According to G0W0@ωB97X-D3(BJ)//ωB97X-D3(BJ), gaseous AsHBr (name: bromohydridoarsenic) (remark: not checked against measurements) has an ionization energy of occupied level 1, counted from the highest, degenerate levels grouped of 8.9 eV, an ionization energy of occupied level 2, counted from the highest, degenerate levels grouped of 10.4 eV, an ionization energy of occupied level 3, counted from the highest, degenerate levels grouped of 11.1 eV, an ionization energy of occupied level 4, counted from the highest, degenerate levels grouped of 11.8 eV, an ionization energy of occupied level 5, counted from the highest, degenerate levels grouped of 12.0 eV and an ionization energy of occupied level 6, counted from the highest, degenerate levels grouped of 13.2 eV. At the G0W0@ωB97X-D3(BJ)//ωB97X-D3(BJ) level, gaseous Rh(N2) (name: (dinitrogen)rhodium) (remark: not checked against measurements) shows an ionization energy of occupied level 1, counted from the highest, degenerate levels grouped of 7.0 eV, an ionization energy of occupied level 2, counted from the highest, degenerate levels grouped of 7.7 eV, an ionization energy of occupied level 3, counted from the highest, degenerate levels grouped of 8.0 eV, an ionization energy of occupied level 4, counted from the highest, degenerate levels grouped of 8.3 eV, an ionization energy of occupied level 5, counted from the highest, degenerate levels grouped of 8.6 eV and an ionization energy of occupied level 6, counted from the highest, degenerate levels grouped of 9.3 eV. According to G0W0@ωB97X-D3(BJ)//ωB97X-D3(BJ), gaseous GaMe2(OMe) (name: methoxodimethylgallium) has an ionization energy of occupied level 1, counted from the highest, degenerate levels grouped of 10.0 eV. At the G0W0@ωB97X-D3(BJ)//ωB97X-D3(BJ) level, gaseous Ir(hfac)(C2H4)2 (name: bis(ethylene)(hexafluoroacetylacetonato)iridium) (remark: not checked against measurements) shows an ionization energy of occupied level 1, counted from the highest, degenerate levels grouped of 7.9 eV, an ionization energy of occupied level 2, counted from the highest, degenerate levels grouped of 8.6 eV, an ionization energy of occupied level 3, counted from the highest, degenerate levels grouped of 9.2 eV, an ionization energy of occupied level 4, counted from the highest, degenerate levels grouped of 9.3 eV, an ionization energy of occupied level 5, counted from the highest, degenerate levels grouped of 10.2 eV and an ionization energy of occupied level 6, counted from the highest, degenerate levels grouped of 10.6 eV. At the G0W0@ωB97X-D3(BJ)//ωB97X-D3(BJ) level, gaseous BMe(NH3) (name: ammine(methyl)boron) shows an ionization energy of occupied level 1, counted from the highest, degenerate levels grouped of 6.3 eV, an ionization energy of occupied level 2, counted from the highest, degenerate levels grouped of 12.1 eV, an ionization energy of occupied level 3, counted from the highest, degenerate levels grouped of 13.9 eV, an ionization energy of occupied level 4, counted from the highest, degenerate levels grouped of 16.7 eV and an ionization energy of occupied level 5, counted from the highest, degenerate levels grouped of 18.8 eV. According to G0W0@ωB97X-D3(BJ)//ωB97X-D3(BJ), gaseous Fe(CO)4(NMe3) (name: tetracarbonyl(trimethylamine)iron) (remark: not checked against measurements) has an ionization energy of occupied level 1, counted from the highest, degenerate levels grouped of 7.3 eV, an ionization energy of occupied level 2, counted from the highest, degenerate levels grouped of 8.5 eV, an ionization energy of occupied level 3, counted from the highest, degenerate levels grouped of 11.1 eV, an ionization energy of occupied level 4, counted from the highest, degenerate levels grouped of 13.7 eV, an ionization energy of occupied level 5, counted from the highest, degenerate levels grouped of 14.0 eV and an ionization energy of occupied level 6, counted from the highest, degenerate levels grouped of 14.1 eV. According to G0W0@ωB97X-D3(BJ)//ωB97X-D3(BJ), gaseous Mo(NtBu)Me (name: (tert-butylimido)(methyl)molybdenum) (remark: not checked against measurements) has an ionization energy of occupied level 1, counted from the highest, degenerate levels grouped of 7.4 eV, an ionization energy of occupied level 2, counted from the highest, degenerate levels grouped of 8.0 eV, an ionization energy of occupied level 3, counted from the highest, degenerate levels grouped of 8.2 eV, an ionization energy of occupied level 4, counted from the highest, degenerate levels grouped of 8.9 eV, an ionization energy of occupied level 5, counted from the highest, degenerate levels grouped of 9.3 eV and an ionization energy of occupied level 6, counted from the highest, degenerate levels grouped of 9.7 eV. At the G0W0@ωB97X-D3(BJ)//ωB97X-D3(BJ) level, gaseous TeHMe (name: hydrido(methyl)tellurium) shows an ionization energy of occupied level 1, counted from the highest, degenerate levels grouped of 8.2 eV.